Within RPBE, HfGeZrTiO₈ (P2) is found to have a calculated band gap of 3.11 eV.
Within GGA-PBEsol, a C_N center (site 4 of 5) in ordered Sc₀.₄In₀.₄Ga₀.₂N (Cm) (1 in every 15 substituted) is found to have an energy of substitution of 3.33 eV.
Within GGA-PBE, a Ta_Nb center in NbO (Pm3̄m) (1 in every 12 substituted) is found to have a mean density of states in a window of roughly ±0.4 eV centred on E_F of 0.397 states/eV per atom.
Within GGA-PBEsol, Ir₂Se₃(010) (Pbcn) (t_film = 12.6 Å) is found to have a work function of 5.09 eV.
Within rVV10, a C_N center (site 2 of 7) in Al₄B₄N₇As (Pm) (C doping level: 7.14%) (remark: doubtful: the k-mesh, or the interpolation on it, may be too coarse) is found to have a mean density of states in a window of roughly ±0.4 eV centred on E_F of 0.038 states/eV per atom.
Within GGA-PBE, ZrNiSi₂(100) (Pmn2₁) (t_film = 7.7 Å) is found to have a mean density of states in a window of roughly ±0.2 eV centred on E_F of 0.354 states/eV per atom.
Within PET-OMAD-S (machine-learned potential), YBiV₂O₈ (I4̄m2) is found to have an average volume per atom of 13.7 Å3/atom.
Within DFT-LDA, Ga substituting for Si (next to 1 Ge and 3 Sn) in Sn2GeSi (P3m1) (1 in 8) (remark: doubtful) is found to have an energy of substitution of -0.25 eV.
Within GGA-PBEsol, HfZrTiN₃(010) (Imm2) (t_film = 4.4 Å) is found to have a work function of 2.74 eV.
YScAlInN₄ (Pmm2) was studied in GGA-PBE, where its conduction-band effective mass equals 0.47 m₀.
Experimentally, TiC (Fm-3m) has a mean surface energy of 1.19 J/m² (face). cubic TiC(110) (t_film = 7.6 Å) was studied in MEAM (force field), where its surface energy σ equals 3.86 J m⁻².
Within GGA-PBEsol, a Ca_La center in Mg₃La (Fm3̄m) (1 in every 8 substituted) (remark: doubtful) is found to have an energy of substitution of 0.25 eV.